First-principles data

When cubic Fr2RbCrF6 (space group Fm-3m) is calculated with r2SCAN+U shifted to the HSE06 gap, the absorption threshold for vertical transitions at α = 10 μm⁻¹ is 8.55 eV, the α_direct at λ = 589 nm is 0.00 per μm and the ideal solar conversion efficiency of a 0.5 micron thick PV cell without phonon-assisted absorption is 0.0 %. When monoclinic Pt2Ag5Au5 (space group C2/m) is calculated with DFT-r2SCAN, the density of states at the Fermi energy is 0.25 per eV per atom. When monoclinic CsNpBS4 (space group P21/m) is calculated with DFT-r2SCAN, the electron mass parallel to the a-axis is 4.9 mₑ and the electron m* (∥ b) is 6.6 mₑ. When CuAsOSe (space group P21) is calculated with DFT-r2SCAN, the shear elastic modulus is 15.9 GPa, the tensile modulus is 39.2 GPa, the Poisson's ratio is 0.23, the mass density is 5.20 g/cm³, the hydrostatic bulk modulus is 22.0 GPa and the universal anisotropy factor A_U is 1.7. We ran r2SCAN+U+rVV10 shifted to the HSE06 gap on triclinic CsRb2WCl8 (space group P-1) and found that its computed onset energy in excess of the band gap E_g is 0.15 eV, its absorption threshold for vertical transitions at α = 10 μm⁻¹ is 2.92 eV, its α_direct at λ = 589 nm is 3.0 per μm and its ideal solar conversion efficiency of a 0.5 micron thick PV cell without phonon-assisted absorption is 26.5 %. When cubic TiRhIrAl (space group F-43m) is calculated with DFT-r2SCAN, the reflectivity for light of wavelength 450 nm is 41 %, the reflectivity for light of wavelength 550 nm is 48 %, the reflectivity for light of wavelength 633 nm is 50 % and the reflectivity for light of wavelength 650 nm is 50 %. When monoclinic K3AlSe3 (space group P21/c) is calculated with r2SCAN+rVV10, the E(VB) − E(VB−1) is 0.00 eV. We ran r2SCAN shifted to the HSE06 gap on monoclinic Cs4Ga5Al (space group C2) and found that its n_b(589 nm) is 3.36, its n(589 nm) at 16° from the a axis is 3.49 and its refractive index at 25° from [001] at a wavelength of 589 nm is 3.95. We ran DFT-r2SCAN on tetragonal MgNi3Al2 (space group P4/mmm) and found that its interband contribution to ε_2 at 3 eV is 9.4 and its interband contribution to ε_2 at 5 eV is 7.5. When orthorhombic Y2RhCu (space group Amm2) is calculated with DFT-r2SCAN, the nearest-neighbour bond length d(Rh–Cu) is 2.67 angstrom, the nearest-neighbour bond length d(Y–Cu) is 2.91 angstrom and the nearest-neighbour bond length d(Y–Rh) is 2.92 angstrom. When La2Pd6Si (space group P-3m1) is calculated with DFT-r2SCAN, the average partial charge on lanthanum by Bader partitioning is 1.58 e, the average partial charge on palladium by Bader partitioning is -0.63 e and the average partial charge on silicon by Bader partitioning is 0.63 e. We ran r2SCAN+rVV10 on AgSn3Se4 (space group I4/mmm) and found that its Drude plasma energy ħΩ_p is 3.58 eV, its root-mean-square Fermi velocity is 5.70 ×10⁵ m/s, its ρ_0λ product is 23.5 ×10⁻¹⁶ Ω m², its ω_p,min is 3.39 eV, its max. plasma freq. is 3.67 eV and its ρλ product along the best axis is 22.9 ×10⁻¹⁶ Ω m².